{"formula": "amorphous InGaZnO4 generated with a cooling rate of 3 K/ps", "case": "O atom (neighbours Ga at 1.84 Å (which has 4 O), Zn at 1.99 Å (4 O), Zn at 2.05 Å (4 O), Zn at 2.10 Å (4 O)), pristine, quenched model 3, 1 eV broadening, energies calibrated against the measured ZnO peak", "xc": "r2SCAN with a full core hole", "remark": "not checked against measurements; a learned potential made the glass", "peak cross-section of the O K-edge absorption (1st of 3 peaks) [Mb]": 1.30, "peak cross-section of the O K-edge absorption (2nd of 3 peaks) [Mb]": 0.97, "peak cross-section of the O K-edge absorption (3rd of 3 peaks) [Mb]": 0.49}
{"formula": "amorphous In-Ga-Zn-O (In:Ga:Zn = 4:2:3)", "case": "O atom (neighbours In at 2.07 Å (which has 5 O), In at 2.13 Å (5 O), In at 2.16 Å (6 O)), quenched sample #3, defects: none, rearranged to lower energy, broadening: 1 eV, energy calibration: measured ZnO peak", "xc": "r2SCAN with a full core hole", "remark": "not checked against measurements; a learned potential made the glass", "peak cross-section of the O K-edge absorption (1st of 3 peaks) [Mb]": 1.21, "peak cross-section of the O K-edge absorption (2nd of 3 peaks) [Mb]": 0.59, "peak cross-section of the O K-edge absorption (3rd of 3 peaks) [Mb]": 0.43}
{"formula": "amorphous In-Ga-Zn-O (In:Ga:Zn = 3:1:1)", "case": "O atom (of a hydroxyl; neighbours In at 2.14 Å (which has 4 O), In at 2.25 Å (6 O), In at 2.40 Å (6 O); H at 0.990 Å; 0.99 Å from the defect) at interstitial H (charge +1; as a hydroxyl; nearest metals In at 2.6 Å, In at 2.7 Å, In at 2.8 Å, Ga at 2.8 Å and In at 3.0 Å), 1 eV smearing, energy calibration from the experimental ZnO peak position", "xc": "LAK with a full core hole on r2SCAN geometries", "remark": "not checked against measurements; a learned potential made the glass", "peak cross-section of the O K-edge absorption (1st of 2 peaks) [Mb]": 0.92, "peak cross-section of the O K-edge absorption (2nd of 2 peaks) [Mb]": 1.52}
{"formula": "amorphous indium gallium oxide with an atomic In:Ga ratio of 1:1", "case": "O atom (neighbours Ga at 1.84 Å (which has 4 O), Ga at 1.86 Å (4 O), In at 2.17 Å (5 O)), pristine, quenched model 3, 1 eV broadening, energies calibrated against the measured ZnO peak", "xc": "r2SCAN with half a core hole", "remark": "not checked against measurements; a learned potential made the glass", "peak cross-section of the O K-edge absorption (1st of 2 peaks) [Mb]": 1.22, "peak cross-section of the O K-edge absorption (2nd of 2 peaks) [Mb]": 0.98}
{"formula": "am-In2O3", "case": "O atom (neighbours In at 2.06 Å (which has 5 O), In at 2.26 Å (6 O), In at 2.33 Å (6 O), In at 2.37 Å (6 O)), pristine, quenched model 3, 1 eV broadening, energies calibrated against the measured ZnO peak", "xc": "r2SCAN with half a core hole", "remark": "not checked against measurements; a learned potential made the glass", "peak cross-section of the O K-edge absorption (1st of 3 peaks) [Mb]": 1.18, "peak cross-section of the O K-edge absorption (2nd of 3 peaks) [Mb]": 1.01, "peak cross-section of the O K-edge absorption (3rd of 3 peaks) [Mb]": 0.41}
{"formula": "amorphous In-Ga-Zn-O (In:Ga:Zn = 1:2:1)", "case": "O atom (neighbours Ga at 1.86 Å (which has 4 O), In at 2.13 Å (5 O), In at 2.23 Å (5 O), In at 2.31 Å (6 O); 2.62 Å from the defect) at an O vacancy (charge +2; the missing O was bonded to 1 In and 2 Ga; nearest metals Ga at 2.0 Å, In at 2.4 Å, Ga at 2.6 Å, Zn at 2.6 Å and In at 3.2 Å), 1 eV smearing, energy calibration from the experimental ZnO peak position", "xc": "r2SCAN with a full core hole", "remark": "not checked against measurements; a learned potential made the glass; includes a lasting rearrangement of the glass", "peak cross-section of the O K-edge absorption (1st of 2 peaks) [Mb]": 1.01, "peak cross-section of the O K-edge absorption (2nd of 2 peaks) [Mb]": 0.89}
{"formula": "amorphous In-Ga-Zn-O (In:Ga:Zn = 2:1:2)", "case": "O atom (neighbours Ga at 1.88 Å (which has 4 O), Ga at 1.89 Å (4 O), Zn at 1.99 Å (4 O)), pristine, quenched model 1, 1 eV broadening, energies calibrated against the measured ZnO peak", "xc": "r2SCAN with half a core hole", "remark": "not checked against measurements; a learned potential made the glass", "peak cross-section of the O K-edge absorption (1st of 3 peaks) [Mb]": 1.31, "peak cross-section of the O K-edge absorption (2nd of 3 peaks) [Mb]": 1.40, "peak cross-section of the O K-edge absorption (3rd of 3 peaks) [Mb]": 0.48}
{"formula": "amorphous In-Ga-Zn-O (In:Ga:Zn = 2:1:1)", "case": "O atom (neighbours Zn at 1.92 Å (which has 4 O), Zn at 2.08 Å (4 O), In at 2.14 Å (5 O), In at 2.15 Å (5 O); 3.33 Å from the defect) at an O vacancy (charge +2; the missing O was bonded to 3 In and 1 Zn; nearest metals Zn at 2.1 Å, In at 2.2 Å, In at 2.8 Å, In at 2.9 Å and Ga at 3.1 Å), 1 eV smearing, energy calibration from the experimental ZnO peak position", "xc": "r2SCAN with a full core hole", "remark": "not checked against measurements; a learned potential made the glass; includes a lasting rearrangement of the glass", "peak cross-section of the O K-edge absorption (1st of 4 peaks) [Mb]": 0.86, "peak cross-section of the O K-edge absorption (2nd of 4 peaks) [Mb]": 0.77, "peak cross-section of the O K-edge absorption (3rd of 4 peaks) [Mb]": 0.69, "peak cross-section of the O K-edge absorption (4th of 4 peaks) [Mb]": 0.39}
{"formula": "amorphous In-Ga-Zn-O (In:Ga:Zn = 1:1:4)", "case": "O atom (neighbours Zn at 2.01 Å (which has 4 O), In at 2.15 Å (5 O), In at 2.16 Å (6 O), Zn at 2.18 Å (5 O)), pristine, quenched model 2, 1 eV broadening, energies calibrated against the measured ZnO peak", "xc": "r2SCAN with half a core hole", "remark": "not checked against measurements; a learned potential made the glass", "peak cross-section of the O K-edge absorption (1st of 3 peaks) [Mb]": 0.86, "peak cross-section of the O K-edge absorption (2nd of 3 peaks) [Mb]": 0.93, "peak cross-section of the O K-edge absorption (3rd of 3 peaks) [Mb]": 0.81}
{"formula": "amorphous In-Ga-Zn-O (In:Ga:Zn = 1:3:2)", "case": "O atom (neighbours Ga at 1.86 Å (which has 4 O), Ga at 1.88 Å (4 O), Zn at 1.95 Å (4 O); 2.39 Å from the defect) at an O vacancy (charge 0; the missing O was bonded to 2 In, 1 Ga and 1 Zn; nearest metals In at 1.8 Å, In at 1.9 Å, Ga at 2.2 Å, Zn at 2.5 Å and Ga at 3.6 Å), 1 eV smearing, energy calibration from the experimental ZnO peak position", "xc": "r2SCAN with half a core hole", "remark": "not checked against measurements; a learned potential made the glass", "peak cross-section of the O K-edge absorption (1st of 3 peaks) [Mb]": 1.22, "peak cross-section of the O K-edge absorption (2nd of 3 peaks) [Mb]": 0.74, "peak cross-section of the O K-edge absorption (3rd of 3 peaks) [Mb]": 0.59}
{"formula": "amorphous In-Ga-Zn-O (In:Ga:Zn = 5:1:3)", "case": "O atom (neighbours In at 2.13 Å (which has 6 O), In at 2.25 Å (5 O), In at 2.28 Å (6 O), In at 2.30 Å (6 O)), pristine, quenched model 2, 1 eV broadening, energies calibrated against the measured ZnO peak", "xc": "r2SCAN with half a core hole", "remark": "not checked against measurements; a learned potential made the glass", "peak cross-section of the O K-edge absorption (1st of 3 peaks) [Mb]": 1.17, "peak cross-section of the O K-edge absorption (2nd of 3 peaks) [Mb]": 1.02, "peak cross-section of the O K-edge absorption (3rd of 3 peaks) [Mb]": 0.52}
{"formula": "amorphous In-Ga-Zn oxide (In:Ga:Zn = 4:1:1)", "case": "O atom (of a hydroxyl; neighbours In at 2.12 Å (which has 6 O), In at 2.12 Å (5 O), In at 2.38 Å (6 O); H at 0.978 Å; 0.98 Å from the defect) at interstitial H (charge +1; as a hydroxyl; nearest metals In at 2.3 Å, In at 2.6 Å, Zn at 2.6 Å, In at 2.6 Å and In at 2.8 Å), 1 eV broadening, energy scale calibrated to ZnO's measured peak", "xc": "LAK with a full core hole on r2SCAN geometries", "remark": "not checked against measurements; a learned potential made the glass", "peak cross-section of the O K-edge absorption (1st of 2 peaks) [Mb]": 1.20, "peak cross-section of the O K-edge absorption (2nd of 2 peaks) [Mb]": 1.08}
{"formula": "amorphous indium gallium oxide with an atomic In:Ga ratio of 3:1", "case": "O atom (neighbours Ga at 1.81 Å (which has 4 O), In at 2.12 Å (5 O), In at 2.16 Å (5 O); 3.39 Å from the defect) at an O vacancy (charge 0; the missing O was bonded to 4 In; nearest metals In at 1.9 Å, In at 2.1 Å, In at 2.3 Å, In at 3.0 Å and Ga at 3.2 Å), 1 eV smearing, energy calibration from the experimental ZnO peak position", "xc": "r2SCAN with half a core hole", "remark": "not checked against measurements; a learned potential made the glass; it may ionize in a larger cell", "peak cross-section of the O K-edge absorption (1st of 2 peaks) [Mb]": 1.08, "peak cross-section of the O K-edge absorption (2nd of 2 peaks) [Mb]": 0.44}
{"formula": "amorphous In-Ga-Zn-O (In:Ga:Zn = 1:1:2)", "case": "O atom (neighbours Zn at 1.94 Å (which has 4 O), Ga at 1.98 Å (4 O), In at 2.24 Å (5 O), In at 2.32 Å (6 O); 2.32 Å from the defect) at an O vacancy (charge +2; the missing O was bonded to 2 Ga and 1 Zn; nearest metals Ga at 2.1 Å, Zn at 2.4 Å, Zn at 3.1 Å, Ga at 3.2 Å and Zn at 3.5 Å), 1 eV smearing, energy calibration from the experimental ZnO peak position", "xc": "r2SCAN with half a core hole", "remark": "not checked against measurements; a learned potential made the glass", "peak cross-section of the O K-edge absorption (1st of 2 peaks) [Mb]": 1.73, "peak cross-section of the O K-edge absorption (2nd of 2 peaks) [Mb]": 0.75}
{"formula": "am-Ga2O3", "case": "O atom (neighbours Ga at 1.83 Å (which has 4 O), Ga at 1.88 Å (4 O), Ga at 2.01 Å (5 O)), pristine, quenched model 4, 1 eV broadening, energies calibrated against the measured ZnO peak", "xc": "r2SCAN with a full core hole", "remark": "not checked against measurements; a learned potential made the glass", "peak cross-section of the O K-edge absorption (1st of 3 peaks) [Mb]": 1.52, "peak cross-section of the O K-edge absorption (2nd of 3 peaks) [Mb]": 0.85, "peak cross-section of the O K-edge absorption (3rd of 3 peaks) [Mb]": 0.58}
{"formula": "amorphous In-Ga-Zn-O (In:Ga:Zn = 5:1:6)", "case": "O atom (neighbours In at 2.08 Å (which has 5 O), Ga at 2.09 Å (5 O), In at 2.12 Å (5 O), Zn at 2.14 Å (5 O)), pristine, quenched model 4, 1 eV broadening, energies calibrated against the measured ZnO peak", "xc": "r2SCAN with half a core hole", "remark": "not checked against measurements; a learned potential made the glass", "peak cross-section of the O K-edge absorption (1st of 3 peaks) [Mb]": 1.12, "peak cross-section of the O K-edge absorption (2nd of 3 peaks) [Mb]": 0.91, "peak cross-section of the O K-edge absorption (3rd of 3 peaks) [Mb]": 0.45}